First-principles data

Ba1 H1 I1 in P4/nmm | r2SCAN+rVV10 and r2SCAN | mean longitudinal polar phonon: 35 meV